Calculated properties

Q: What does r2SCAN meta-GGA give for a (0 1 0)-oriented surface of W3Ag (Immm) (film thickness 4.4 Å)?
A: The specific surface energy is 2.3 J/m^2.

Q: What does DFT (PBEsol) give for a (0 1 0)-oriented surface of LaCoC (P21/c) (film thickness 9.4 Å)?
A: The DOS within ~0.2 eV of EF is 0.546 states/eV per atom.

Task: estimate the r2SCAN meta-GGA result for vanadium incorporated on the W sublattice in cubic double perovskite Ba2ZnWO6 (1 of 4 replaced).
Answer: cell length a 8.103 Å, avg. dopant–NN distance (6 neighbors) 1.899 Å and atomic volume change ΔΩ/Ω0 -1.233 %

Task: estimate the r2SCAN meta-GGA result for ordered Cd0.5Zn0.5O (Cm).
Answer: cell length a 11.26 Å, b 3.371 Å, c-axis length 5.969 Å and β angle of the conventional unit cell 99.77 deg

Q: What does vdW-DF2 give for ordered Al0.5In0.5Se (Cm)?
A: The volume is 30 Å³ per atom.

Task: estimate the DFT (PBEsol) result for Co2RuPdCu3 (Fmm2).
Answer: DOS within ~0.4 eV of EF 0.963 states/eV per atom, spin polarization around the Fermi energy -30.48 % and maximum local spin moment 1.753 μ_B

Task: estimate the r2SCAN meta-GGA result for Cu substituting for Ni (site 2 of 3) in PtNi3Ge4 (Pm) (16.7% Cu).
Answer: cell length a 5.384 Å, b 3.562 Å, c-axis length 5.982 Å, avg. dopant–NN distance (10 neighbors) 2.607 Å and atomic volume change ΔΩ/Ω0 1.614 %

Q: What does DFT (PBEsol) give for Pb_Fe (site 2 of 2) in Fe3O4 (Amm2) (1 of 18 replaced) (remark: doubtful: it relaxed to a cell whose proportions differ from the given one's by over 8%)?
A: The DOS within ~0.4 eV of EF is 0.568 states/eV per atom, the spin polarization around the Fermi energy is -6.27 %, the total spin magnetic moment of the cell is 3.875 μ_B and the maximum local spin moment is 3.518 μ_B.

Task: estimate the r2SCAN meta-GGA result for a (110) slab of Ni4Zn (parent-cubic {210} orientation, thickness of about 12 Å, with replacement of the outermost nickel by platinum) (remark: doubtful).
Answer: work function 4.9 eV

Q: What does HSE06 hybrid DFT give for a (1 0 0)-oriented surface of RbLiZnO2 (I-4m2) (film thickness 5.2 Å)?
A: The calculated energy band gap is 2.3 eV.

Task: estimate the MACE-MPA-0 (machine-learned potential) result for CoPtNi2 (I-4m2).
Answer: ΔHf -0.1 eV/atom

Task: estimate the DFT (PBEsol) result for Mn3CrPt12 (Im-3m).
Answer: energy relative to the composition-weighted average of MnPt3 and CrPt3 in their Pm-3m forms 7.286 meV per atom, VRH shear modulus G 101.5 GPa, VRH-averaged elastic modulus E 268.5 GPa, ω_max(Γ) of the simulation cell 214.5 cm^-1, Voigt-Reuss-Hill Poisson ratio ν_VRH 0.323 and longitudinal acoustic velocity (polycrystalline average) 4.603 km/s

Task: estimate the vdW-DF3-opt1 result for Nb_Te^{×} in Nb3Te2 (I4/mmm) (25-atom supercell, Te-rich conditions) (remark: doubtful: it includes the strain energy of another functional's geometry).
Answer: E_form 3.1 eV

Task: estimate the OFR2 result for Pt4GaSn (P4/mmm).
Answer: DOS within ~0.4 eV of EF 0.344 states/eV per atom

Q: What does r2SCAN meta-GGA give for a (0 0 1)-oriented surface of AgAl (P21/m) (film thickness 19.9 Å)?
A: The mean nearest-neighbour (NN) spacing is 2.677 Å, the film thickness (nucleus to nucleus) is 18.30 Å and the closest atom–atom distance is 2.616 Å.

Q: What does r2SCAN meta-GGA give for Mg_Zr^{×} (site 5 of 5) in Mg3HfZr12 (P4/mmm) (supercell of 32 atoms)?
A: The mean outward displacement of first-shell atoms from the defect site is -0.004 Å and the displacement d_max of the most displaced host atom is 0.063 Å.